Computed values

amorphous InGaZnO4, O atom (neighbours Ga at 1.87 Å (which has 4 O), Zn at 1.95 Å (4 O), Zn at 2.24 Å (5 O), In at 2.26 Å (6 O); 2.58 Å from the defect) at an O vacancy (charge +2; the missing O was bonded to 1 In, 1 Ga and 2 Zn; nearest metals Zn at 2.2 Å, Zn at 2.4 Å, Ga at 2.5 Å, In at 2.6 Å and Ga at 3.5 Å)
functional: LAK on r2SCAN geometries
remark: such values missed their lab check; a learned potential made the glass
nuclear quadrupole coupling constant C_Q of ¹⁷O: -1.58 MHz
η (EFG): 0.74

reaction Al(iPr-amd)Cl* → AlCl* + iPr-amd* on Al-terminated Ni2Al3(10-11), iPr-amd: N,N'-diisopropylacetamidinate
functional: harmonic transition-state theory on optB88-vdW//rev-vdW-DF2
remark: the same calculation in rev-vdW-DF2 missed its lab check on barriers
200 °C forward rate constant, log10(k/s⁻¹): 0.8
300 °C forward rate constant, log10(k/s⁻¹): 3.1
400 °C forward rate constant, log10(k/s⁻¹): 4.7
log10 of the site-normalized backward rate constant in s⁻¹ at unit coverages, 300 °C: 1.3

Si(111) bearing one H on each top Si atom, 5.2 per nm² of these then exchanged for Br, one impact of a neutral 25 eV Ar atom, θi = 0°, b = 0.73 Å from Br at +2.2 Å and 0.72 Å from Si at 0 Å relative to the top, T_slab = 0 K, depth positive below the host's top atom and negative above
functional: r2SCAN molecular dynamics
remark: one trajectory, not a mean
increase in potential energy at t = 139.9 fs: 14.19 eV
increase in potential energy at t = 474.3 fs: 9.05 eV

rutile SnO₂, Se substituting for O (Se(O)), neutral, Se relaxed off-center
functional: r2SCAN
off-centre shift of selenium relative to the lattice site: 0.59 Å

β-Si₃N₄(101̄0) functionalized with NH₂ at 4.5/nm² and NH at 4.5/nm², band of the symmetric C-H stretch of CH3 bonded to N (the higher in wavenumber of 2 such; 3 modes per cell) at the reacting site after the step N-H* + Hf(NMe2)4 → N-Hf(NMe2)3* + HNMe2, A_cell = 1.3 nm²
functional: PBEsol
remark: such values missed their lab check in r2SCAN+rVV10; the product may have lower forms
intensity-weighted average harmonic wavenumber: 2846 cm⁻¹

amorphous In-Ga oxide (In:Ga = 1:1), In atom (bonded to 5 O; 2.58 Å from the defect) at interstitial H (charge +1; as a hydroxyl; nearest metals In at 2.4 Å, Ga at 2.4 Å, Ga at 2.5 Å, In at 2.6 Å and In at 3.8 Å)
functional: LAK on r2SCAN geometries
remark: such values missed their lab check, which had only other elements; a learned potential made the glass
¹¹⁵In quadrupolar coupling constant C_Q: 180 MHz

H interstitial in amorphous In-Sn-Zn-O (In:Sn:Zn = 4:1:1), sample #3, 150 atoms
functional: HISS + transition-state theory with r2SCAN prefactors
remark: a learned potential made the glass; the activation energy is too high, to judge by measurements on In-Ga-Zn oxides
log10 diffusion coefficient (cm²/s) of the defect with charge +1 at T = 100 °C: -21.8
log10 diffusion coefficient (cm²/s) of the defect with charge +1 at T = 200 °C: -17.0
log10 diffusion coefficient (cm²/s) of the defect with charge +1 at T = 300 °C: -14.0
log10 diffusion coefficient (cm²/s) of the defect with charge +1 at T = 400 °C: -11.9

MgO (space group Fm-3m), Ga on Mg's site next to interstitial H, charge -1, spin 1/2, about C3v symmetry, nucleus: Mg with 1 H at 1.84 Å and 6 O at 2.11 to 2.25 Å, 2.88 Å from the atom with the most spin, mean of 3 alike
functional: HSE06
remark: this charge is never the stable one; the isotropic part lacks core polarization
isotropic HFCC of magnesium-25: -1.62 MHz
anisotropic ²⁵Mg hyperfine coupling constant b (A∥ = a + 2b): -0.39 MHz